Calculated properties

According to r²SCAN+rVV10, Cd2ZnBe7Te10 [Pmm2] has a ΔEf of -0.44 eV per atom.
At the r²SCAN+U level, Mg9HfV3O14 [Pm] shows a total magnetic moment per atom of 0.00 μB/atom.
According to HSE06+D3, MgGeS2 [P-3m1] has a ΔEf of -0.93 eV per atom.
At the DFT (r2SCAN) level, double perovskite Sr2AlTaO6 [Fm-3m] (temperature: 300) shows a r2SCAN BTE lattice thermal conductivity along c at 300 K of 9.27 W/m·K.
At the Ziman's formula (on r²SCAN's electron-phonon coupling, with PBEsol's spin-orbit correction) level, Hf5CuSb3 [P63/mcm] (spin-orbit: if heavy) shows a d ln ρe-ph/dT at T = 300 K (r2SCAN, SOC-corrected where applicable) of 0.349 % per K.
At the r²SCAN+U level, PbCoSiO4 [Cc] shows a bulk modulus B0 of 65 GPa.
According to r²SCAN+rVV10, intermetallic HgSn6 [No. 63] has a shear modulus μ of 22 GPa and an elastic modulus of 56 GPa.
At the hybrid DFT (HSE06) level, InSn2Br5 [I4/mcm] (carriers: holes) shows a minimum vertical separation between the two highest valence bands near the VBM (HSE06) of 0.07 eV.
At the hybrid DFT (HSE06) level, K4ZnMnV4O14 [P-4] (temperature: 300) (remark: without scattering by spins) shows a lattice thermal conductivity (LTC) along the highest-LTC direction, HSE06-BTE, 300 K of 0.92 W/m·K, an average lattice thermal conductivity without isotope scattering at 300 K from the Boltzmann transport equation using HSE06 of 0.77 W/m·K, an a-axis lattice thermal conductivity at 300 K (BTE, HSE06) of 0.92 W/m·K, a lattice thermal conductivity along the b axis at 300 K from the Boltzmann transport equation with HSE06 of 0.92 W/m·K and a component of the lattice thermal conductivity tensor along c at 300 K (DFT-HSE06, BTE) of 0.47 W/m·K.
According to DFT (r2SCAN), the (10-12) surface of Li2PtSi3 [P63/mmc] has a WF of 4.05 eV.
According to r²SCAN+rVV10, NaSbSe2 [No. 166] has a mean atomic volume of 25.4 Å³/atom.
At the DFT (r2SCAN) level, platinum titanium oxide (Pt2TiO6) [No. 60] shows a ΔEf of -1.49 eV per atom.